We ran rev-vdW-DF2 on Sn_6 on the (101) surface of α-cristobalite SiO2 bearing 4.9 F atoms per nm² (lowest-energy structure found, unreacted with the surface) (remark: the same calculation in r2SCAN+rVV10 missed its lab check; the program warned about an electronic state) and found that its binding energy per atom relative to free atoms (positive = bound) is 2.73 eV.
We ran ωB97M-V//ωB97X-D3(BJ) on the gas-phase ion-pair formation e⁻ + 2-C4F8 → CF3CFCFCF2⁺ + F⁻ + e⁻ (parent molecule: (E)-octafluoro-2-butene) (remark: not checked against measurements) and found that its thermochemical threshold at 0 K is 9.88 eV.
When the reaction Ru(cod)(CO)3(g) + 8 (CH3)2NNH2(g) → Ru(s) + 8 CH3NCH2(g) + 8 HCN(g) + 3 CO(g) + 14 H2(g) (cod: 1,5-cyclooctadiene) is calculated with r2SCAN+rVV10//rev-vdW-DF2 (remark: this method missed its lab check, putting depositions too far uphill), the reaction energy without zero-point or thermal corrections is 20.16 eV, the ΔG_rxn (200 °C, each gas at 1 bar) is -0.87 eV, the ΔG_rxn (300 °C, each gas at 1 bar) is -4.37 eV and the ΔG_rxn (400 °C, each gas at 1 bar) is -7.90 eV.
We ran rev-vdW-DF2 on the reaction HCN* → CH* + N* on Ir(111) precovered with 5.8 CH per nm² (1.03 nm² cell) (remark: this method missed its lab check on clean surfaces' barriers) and found that its forward activation barrier from the adsorbed reactant is 1.30 eV, its reverse reaction barrier with respect to separately adsorbed products is 1.78 eV, its TS energy vs. gas-phase reactant is 0.35 eV and its transition-state destabilization relative to the clean surface, both energies referenced to the gas (positive = less stable) is 0.91 eV.
We ran r2SCAN+rVV10 on lone tantalum atom on a free-standing one-layer 1T-HfSe2 membrane with one missing Se atom in the top face (remark: this method missed its lab check; may not be converged) and found that its relative energy of the permeation transition state (reference: isolated atom) is -3.55 eV, its energy at the through-sheet saddle point with respect to bulk tantalum is 4.76 eV and its transition-state energy of through-layer migration, adatom on the pristine layer as reference is 1.25 eV.
When Ti on Si's site next to a vacancy of Si in 4H-SiC [P63mc] (4H polytype, charge -2, spin 1, on the hexagonal site of Si and the quasi-cubic site of Si, about Cs symmetry, nucleus: C with 3 Si at 1.84 Å, 3.33 Å from the atom with the most spin) is calculated with r2SCAN on HSE06 geometries (remark: in a test radical the isotropic part was over 25% off the all-electron value), the A_iso(¹³C) is 74.9 MHz and the ¹³C anisotropic hyperfine parameter b (A∥ = a + 2b) is 23.9 MHz.
When an O atom (bonded to 2 In and 2 Ga; 2.97 Å from the defect) at an O vacancy (charge +2; the missing O was bonded to 3 In and 1 Ga; nearest metals Ga at 2.1 Å, In at 2.5 Å, In at 2.5 Å, In at 2.6 Å and Zn at 2.8 Å) in a-InGaZnO (In:Ga:Zn = 4:1:1) is calculated with DFT-r2SCAN (remark: such values missed their lab check; a learned potential made the glass), the ¹⁷O quadrupolar coupling constant C_Q is -3.38 MHz and the quadrupolar asymmetry parameter η_Q is 0.88.
We ran CCSD(T)//ωB97X-D3(BJ) on the gas-phase dissociation BF(NH2)2 → B(NH2)2 + F (remark: not checked against measurements) and found that its bond dissociation energy (BDE) at 0 K is 7.22 eV.